Simulation summary

formula & space group & system & method & remark & result \\
\hline
antipolar Pbca Hf$_{0.5}$Zr$_{0.5}$O$_{2}$ (001) slab in vacuum (6 cation layers) & - & indexed on a 10.0 × 5.2 × 5.1 Å cell, Hf and Zr in alternate planes, bare, doped with 1 Si for Hf per 53 Å² cell, dopants in the middle layers & LDA on r²SCAN+rVV10 geometries & not checked against measurements & solution energy with α-cristobalite consumed and monoclinic HfO$_{2}$ released 1.743 eV per Si; vacuum-level step change abs(ΔE$_{vac}$(doped) − ΔE$_{vac}$(undoped)) 0.02 eV \\
interstitial H near the Al$_{2}$O$_{3}$/Al$_{0.25}$Ga$_{0.75}$N(0001) interface & - & 2.4 Å into the Al0.25Ga0.75N from interface 2, the N face, (000-1), of Al0.25Ga0.75N against Al2O3, bonded to 1 N at charge +1, bonded to 2 Al + 1 Ga at charge -1, Fermi level at the VBM of Al0.25Ga0.75N, against H2 molecules & r²SCAN & one site in one model; not checked against measurements & ΔH$_{f}$ (q = +1) -1.04 eV; ΔH$_{f}$ (q = 0) 2.84 eV; ΔH$_{f}$ (q = -1) 4.24 eV \\
In-Ga-O in the amorphous phase (In:Ga at. ratio 3:1) & - & In atom (bonded to 6 O; to 5 O without the defect; 2.40 Å from the defect) at interstitial H (charge -1; as a hydroxyl; nearest metals Ga at 2.4 Å, In at 2.4 Å, In at 2.5 Å, In at 2.7 Å and In at 3.5 Å) & LAK on r²SCAN geometries & such values missed their lab check, which had only other elements; a learned potential made the glass; metals trap two of the electrons, and in HSE06 such forms are almost never as stable as charge +1; includes a lasting rearrangement of the glass & indium-115 quadrupolar coupling C_Q 243 MHz \\
product complex of the vapor-phase ligand redistribution GaF$_{3}$ + SnCl$_{4}$ → GaClF$_{2}$ + SnCl$_{3}$F & - & total electron spin 0 & r²SCAN-D4//ωB97X-D3(BJ) & not checked against measurements & H$_{rel}$ (298 K, separated reactants as zero) -118.1 kJ/mol \\
(OH + H)/Si$_{0.5}$Ge$_{0.5}$(100) (Si–OH and Ge–H on each dimer, alternate sides of the row) & - & C atom (in C5H2F6O2; bonded to 3 F and C; one of 2 alike) of reacted hexafluoroacetylacetone (enol) (inserted into a surface Ge-Si bond), coverage 0.82 × 10¹⁴ cm⁻² & HSE06 ΔSCF on r²SCAN+rVV10 geometries & not checked against measurements; one random arrangement of the alloy; other products may be lower; less sure, as electrons probably drifted into a level that the hole pulls down & ΔBE(C 1s) relative to the C bonded to 3 F and C in gaseous hfacH, average of 2 such atoms -2.32 eV \\
gaseous BiPh3 & - & name: triphenylbismuth & G0W0@ωB97X-D3(BJ)//ωB97X-D3(BJ) & - & vertical ionization energy from occupied level 1 (counted from the HOMO, degenerate levels as one) 8.3 eV \\
additional silver atom in an amorphous SiOCN matrix containing 11% hydrogen & - & mean over the most stable site of each cell & DD-PBE0 on r²SCAN geometries & not checked against measurements; the glass is a bond-switching model & E(+/-) - E$_{VBM}$ 4.22 eV \\
the aqueous cleavage of the Si-O bond of SiF3-OHf(OH)3 (a cluster model of a silicate of Hf) by water & - & 3 further explicit waters, in pure water, associative path & r²SCAN-D4/SMD//B3LYP-D4 & this method missed its lab check; includes the metal's uptake of water; the metal may hold too few waters; forms with a further bridge, which can be much lower, were left out & free energy of the pre-reaction complex with respect to the isolated reactants at 25 °C -49.8 kJ/mol; ΔG$_{TS1}$ referenced to the separate reactants (Si–O bond making and H transfer, T = 25 °C) -22.6 kJ/mol; ΔG for forming the first intermediate, an adduct, from the separate reactants at 25 °C -54.5 kJ/mol; free energy of the second transition state (2 hydrogen transfers) with respect to the isolated reactants at 25 °C -20.5 kJ/mol; G$_{rel}$ of intermediate 2 (adduct, 25 °C, reference: reactants at infinite separation) -34.8 kJ/mol; Gibbs free energy of TS3 (Si-O bond formation) relative to the separated reactants at 25 °C -14.1 kJ/mol \\
β-Ga$_{2}$O$_{3}$ & - & tin–lithium defect pair ($\mathrm{Sn_{Ga}}$–$\mathrm{Li_{Ga}}$), charge -1, on the Ga site with 6 O at 1.94 to 2.07 Å, atom: O with 1 Ga at 1.80 Å, 1 Sn at 1.97 Å and 1 Li at 2.07 Å, 2.0 Å from the defect & r²SCAN & - & QTAIM atomic charge of O in the ground state -1.29 e; Bader charge difference Δq of O (defective minus pristine crystal) 0.01 e \\
reaction Al(Me-amd)Cl* → Al(Me-amd)* + Cl* on Al/Cu-terminated θ-CuAl2(101) & - & Me-amd: N,N'-dimethylacetamidinate & rev-vdW-DF2 & this method missed its lab check & E$_{a}$ from the adsorbed reactant 0.37 eV \\
Mo(CO)6 adsorbed on bare Ti(0001) & - & coverage 0.84 per nm², intact & vdW-DF2 & at best metastable, as a reacted form is lower in r2SCAN+rVV10 & shortest bond from adsorbate Mo to surface Ti 2.77 angstrom \\
reaction Zr(C2H5)Cp2Cl* + H* → ZrCp2Cl* + C2H6* on Al-terminated D023-ZrAl3(110) & - & - & harmonic transition-state theory on optB88-vdW//rev-vdW-DF2 & the same calculation in rev-vdW-DF2 missed its lab check on barriers & 300 °C reverse rate constant per site at unit coverages, log10(k/s⁻¹) -2.5 \\
wurtzite-structured Al$_{0.86}$B$_{0.14}$N bulk crystal & - & ordered alloy with zigzag chains of the rarer cation, stress-free & r²SCAN+rVV10 & not checked against measurements & spontaneous polarization normal to (0001) (counted from the layered hexagonal structure) 138.1 μC/cm² \\
amorphous In-Ga-Zn oxide (In:Ga:Zn = 2:1:3) & - & Zn atom (bonded to 4 O at 1.88 to 2.03 Å), defect-free, quenched sample 5 & LAK on r²SCAN geometries & such values missed their lab check; a learned potential made the glass & ⁶⁷Zn quadrupolar coupling constant C_Q 32.1 MHz \\
amorphous In2O3 & - & In atom (bonded to 4 O; to 5 O without the defect; 2.49 Å from the defect) at an O vacancy with one H 2.5 Å away (charge -1; as H on metal; the missing O was bonded to 3 In; the metals nearest to the vacant site are In at 1.7 Å, In at 2.0 Å, In at 2.5 Å, In at 3.3 Å and In at 4.0 Å) & r²SCAN & such values missed their lab check, which had only other elements; a learned potential made the glass; it may ionize in a larger cell; metals trap two of the electrons, and in HSE06 such forms are almost never as stable as charge +1 & indium-115 quadrupolar coupling C_Q 271 MHz; quadrupole asymmetry parameter η 0.21 \\
wurtzite AlN & P6$_{3}$mc & rhenium-for-aluminum substitution ($\mathrm{Re_{Al}}$), charge +3, spin 1/2, about Cs symmetry, nucleus: N with 1 Re at 1.89 Å and 3 Al at 2.01 to 2.02 Å, 1.89 Å from the atom with the most spin & PBEsol on HSE06 geometries & - & a$_{iso}$(¹⁴N) -1.32 MHz; ¹⁴N anisotropic hyperfine constant b (A∥ = a + 2b) 4.39 MHz; ¹⁴N NQCC -1.06 MHz; atomic spin population (Voronoi partitioning) 0.086 electrons \\
EtSH adsorbed on bare zinc-blende ZnS(110) & - & coverage 0.82 per nm², intact & HSE06-D3//r²SCAN+rVV10 & the same calculation in r2SCAN+rVV10 missed its lab check & adsorption energy (negative if bound) -1.12 eV \\
amorphous Ga-Zn oxide (Ga:Zn = 1:1) & - & Ga atom (bonded to 4 O; 2.93 Å from the defect) at an O vacancy holding two H (charge +2; as one H on metal and a hydroxyl; the missing O was bonded to 2 Ga and 1 Zn; nearest metals Ga at 1.7 Å, Ga at 1.9 Å, Zn at 2.3 Å, Zn at 2.7 Å and Ga at 3.4 Å) & HSE06 on r²SCAN geometries & such values missed their lab check; a learned potential made the glass & ⁷¹Ga C_Q 21.1 MHz \\
a-In–Ga–Zn–O with cation ratio In:Ga:Zn = 5:1:3 & - & In atom (bonded to 6 O; 3.30 Å from the defect) at an O vacancy with one H 3.7 Å away (charge +1; as H on metal; the missing O was bonded to 3 In and 1 Zn; the metals nearest to the vacant site are Zn at 1.6 Å, In at 2.1 Å, In at 2.6 Å, Zn at 3.0 Å and In at 3.0 Å) & r²SCAN & not checked against measurements; a learned potential made the glass; without the cell's charged background, about 0.2 eV higher per unit of positive charge; with the core hole its sign may differ & In 1s BE shift (initial state only) vs. mean In BE of the defect-free film 0.27 eV; In 1s binding energy shift without final-state effects, relative to the same atom in the absence of the defect 0.02 eV \\
Ti2N & P42/mnm & Bi migration by the vacancy mechanism, on Ti's site, paired with a vacancy of Ti & r²SCAN & not checked against measurements; activation energies built on it missed their lab check & diffusion barrier along [001] 3.16 eV; upper bound on the 3D migration barrier 3.54 eV; highest transition-state energy among the impurity hops, referenced to the ground-state impurity–vacancy complex 3.16 eV \\
HCOOH* → HCOO* + H* on acac-precovered Rh(211) (1.7 acac/nm²) & - & 1.78 nm² cell, acac: acetylacetonate & harmonic transition-state theory on optB88-vdW//rev-vdW-DF2 & the same calculation in rev-vdW-DF2 missed its lab check on clean surfaces' barriers; any barrier to entering the layer is left out & log10 of the unblocked reaction probability per gas-surface encounter at 300 °C (no blocking by the layer) 0.0 \\
oxidative attack of aqueous HO$_{2}$⁻ on the Ge–Si bond of the GeH$_{2}$F–SiH$_{3}$ cluster model of SiGe & - & reactants plus 3 explicit H2O, etchant conc. 1 M, multistep oxidative route & r²SCAN-D4/SMD//B3LYP-D4 & this method missed its lab check; the change with temperature is unreliable; counts from a minimum that may not be reached; ωB97M-V's barriers for Ge and SiGe are far above those from measured etch rates & log10 of the per-bond transition state theory rate in s⁻¹ at 80 °C in 1 M etchant 6.9 \\
Ge(111), with one H on each top Ge atom & - & etch step (*Ge)2GeI2 → the surface without it + GeI2(g) (GeI2 leaving; once the site has reacted with 1 HI), 1.25 nm² cell & r²SCAN+rVV10 & this method missed its lab check on barriers; the product is barely a minimum; the saddle may be that of another motion & energy barrier of the back reaction from the adsorbed products 0.00 eV \\
zinc-blende GaAs & F$\bar{4}$3m & hydrogen–nitrogen defect pair ($\mathrm{H_{i}}$–$\mathrm{N_{As}}$), charge 0, spin 1/2, about C3v symmetry, nucleus: As with 4 Ga at 2.45 to 2.46 Å, 10.3 Å from the atom with the most spin, mean of 3 alike & PBEsol on HSE06 geometries & the isotropic part lacks core polarization; in a test radical the isotropic part was over 25% off the all-electron value & isotropic hyperfine coupling to arsenic-75 13.2 MHz; b(⁷⁵As) (anisotropic hf term, A∥ = a + 2b) 0.40 MHz \\
O vacancy with added 2 H near the interface of SiO2 on Si(001) (model 3) & - & 5.6 angstroms inside the SiO$_{2}$ (amorphous) from interface 1 & r²SCAN & one site in one model; one charge is only metastable; the passivant doesn't stay bonded at the defect; includes a wider rearrangement of the stack; its rebonding leaves an atom further out short of a bond; the defect moves or rebonds away from this site; its depth differs with its charge; the same calculation in HSE06 missed its lab check & E$_{t}$ − E$_{v}$ (+3/+2), Si -3.53 eV \\
amorphous In-Ga-Zn oxide (In:Ga:Zn = 3:1:2) & - & Zn atom (bonded to 4 O; 2.95 Å from the defect) at interstitial H (charge -1; as H on metal; nearest metals Zn at 1.6 Å, Zn at 1.8 Å, Zn at 3.0 Å, Zn at 3.6 Å and Ga at 3.7 Å) & r²SCAN & such values missed their lab check; a learned potential made the glass; usually not the lowest form at this charge; includes a lasting rearrangement of the glass & ⁶⁷Zn quadrupolar coupling constant C_Q -26.8 MHz; quadrupole asymmetry parameter η 0.56 \\
CuAu-I ordered InGaAs$_{2}$ & P$\bar{4}$m2 & silicon–beryllium defect pair ($\mathrm{Si_{In}}$–$\mathrm{Be_{Ga}}$), In and Ga in alternate (001) planes (the real alloy is mostly random), charge 0, C1 symmetry, atom: the defect's Si, with 4 As as neighbours & r²SCAN & - & Einstein frequency along the stiffest axis (all other atoms fixed) 330 1/cm; Einstein wavenumber along the intermediate principal axis (all other atoms fixed) 322 1/cm; Einstein wavenumber along the softest principal axis (all other atoms fixed) 318 1/cm \\
fourth intermediate in the aqueous cleavage of the Si-Si bond of SiF3-Si(OH)3 (a cluster model of silicon) by F⁻ & - & 3 further explicit waters, etchant at 1 mol/L, associative path; at this point: with the bond broken and a new group on the center & B3LYP-D4/C-PCM & - & Si–Si distance to the leaving group 4.780 angstrom \\
As vacancy in the interfacial region of pseudomorphic Al$_{0.25}$Ga$_{0.75}$As on GaAs(001) & - & distance into Al$_{0.25}$Ga$_{0.75}$As from interface 2: 7.8 Å, first coordination shell of 1 Al and 3 Ga & TASK & one site in one model; a metastable level in HSE06; not converged with the cell's size; the same calculation in HSE06 missed its lab check & trap energy E$_{T}$ − E$_{V}$ for the -1/-2 transition, with respect to the GaAs valence band 1.05 eV; trap energy E$_{T}$ − E$_{V}$ for the -2/-3 transition, with respect to the GaAs valence band 1.06 eV \\
Hf on Al's site near the interface of amorphous HfO2 on amorphous Al2O3 & - & 5.1 Å into the amorphous Al2O3 from interface 1, at a site bonded to 5 O & HSE & one site in one model; shallow levels aren't counted & equilibrium charge state over the entire bandgap of amorphous HfO$_{2}$ 1 e \\
otherwise clean AlAs(110) & - & reaction CH3* + H* → CH4(g) (recombinative desorption) at two bonded surface atoms (Al-CH3 and As-H), 1.36 nm² cell & RPBE//r²SCAN+rVV10 & r2SCAN+rVV10 missed its lab check on barriers; a higher saddle may lie on the way & E$_{a}$ 1.31 eV; back-reaction barrier from the surface-bound products 1.59 eV \\
a-In–Ga–Zn–O with cation ratio In:Ga:Zn = 2:1:2 & - & hydroxyl's O at interstitial H (charge +1) & HSE06 ΔSCF on r²SCAN geometries & a learned potential made the glass; without the cell's charged background, about 0.2 eV higher per unit of positive charge; some sites aren't minima in HSE06; some sites include a lasting rearrangement of the glass & O 1s core-level binding energy shift relative to the O average in the defect-free film, averaged over the 4 sites bonded to 1 In and 1 Zn 1.29 eV; O 1s core-level binding energy shift relative to the O average in the defect-free film, averaged over the 4 sites bonded to 1 In and 2 Zn 1.89 eV \\